tetragonal Ga2 S2 Te1 (#109) (gap: G0W0, wavelength: 589, thickness: 500) was studied in r2SCAN with independent particles and G0W0's gap, where absorption reaches 1 per μm (remark: by direct transitions alone, 0.15 eV above the indirect gap), where its photon energy at which the absorption coefficient reaches 1 μm⁻¹ equals 3.74 eV.
Cu7Ag (Fm-3m) was studied in DFT-r2SCAN, where its r2SCAN product λ⟨ω²⟩ of EPC constant and mean square phonon frequency equals 50 meV² and its r2SCAN logarithmically averaged phonon energy ħω_log equals 16.7 meV.
Within AMSET (on r2SCAN's bands), orthorhombic Cd3 K2 Te4 (#62) is found to have an electron mobility (μe) in the PD of 94.1 cm²/Vs and a hole mobility in the photodiode of 6.9 cm²/Vs.
Within r2SCAN, of the electrons alone, at long wavelengths, rhombohedral Bi1 La1 O3 (#161) is found to have a birefringence δ of 0.047 and a RI of 2.257.